According to DFT (r2SCAN), La$_3$O$_3$Se in R$\bar{3}$, no. 148 has a first-order pressure coefficient of the electronic gap of 17.6 meV/GPa, a calculated V(dE_g/dV) of -1.48 eV, a calculated V(∂E$_g$^dir/∂V) of -0.93 eV and a B of 83.7 GPa.

At the DFT (r2SCAN) level, cubic rhenium trioxide in Pm$\bar{3}$m, no. 221 shows a main component V$_{zz}$ of the EFG tensor at Re of 0.00 ×10²¹ V/m², a main component V$_{zz}$ of the EFG tensor at O of 4.80 ×10²¹ V/m², an asymmetry parameter of the electric field gradient at O of 0.00, an O quadrupolar coupling magnitude of 2.97 MHz and a highest pure quadrupole resonance frequency of oxygen of 0.892 MHz.